Computed values

Mn2Au3Al in P4mm, (110) surface, 9.5 Å film by MS-PBEl -> net spin moment 1.46 μ_B/atom
tetragonal RbMnP in P4/nmm, no. 129 by LDA -> net spin moment 0.56 μ_B/atom
trigonal BaMnP2Se8 in P-3, no. 147 by r²SCAN+rVV10 -> net spin moment 0.25 μ_B/atom
KUF6 in R-3 by PBEsol+SOC -> net spin moment 0.10 μ_B/atom
monoclinic MoInO4 in P21/c, no. 14, (001) facet, 3.6-Å-thick slab by HSE06 -> net spin moment 0.17 μ_B/atom
NiCu3Al in R3m, (11-20) surface, 5.2 Å film by r2SCAN -> net spin moment 0.12 μ_B/atom
Mn2Au4Pd3 in C2/m by PBEsol (remark: not the ground state) -> net spin moment 0.95 μ_B/atom
CuAl2-type iron digermanide, (100) facet, 8.7-Å-thick slab by HSE06 -> net spin moment 0.80 μ_B/atom